formula  system  theory  remark  result
clean ruthenium (0001) surface  reaction HfCl4 → HfCl3* + Cl* at a full inhibitor layer of ethanol (bound by EtOH → C2H5O* + ½ H2; 5.7 per nm²), less one molecule per cell,, supercell area of 1.57 nm²  r2SCAN+rVV10  an unconfirmed saddle; the inhibitors move aside, over an unknown barrier  reacting Hf-Cl distance at the transition state 3.17 Å; reacting Hf-Ru distance at the transition state 2.59 Å; reacting Cl-Ru distance at the transition state 3.28 Å
clean copper (111) surface  reaction HfCl4 → HfCl3* + Cl* at a full inhibitor layer of hexafluoroacetylacetone (enol) (bound by Hhfac → C5HO2F6* + ½ H2; 2.7 per nm²), supercell area of 1.48 nm²  r2SCAN+rVV10  the inhibitors move aside, over an unknown barrier  reacting Hf-Cl distance at the transition state 3.01 Å; reacting Cl-Cu distance at the transition state 2.37 Å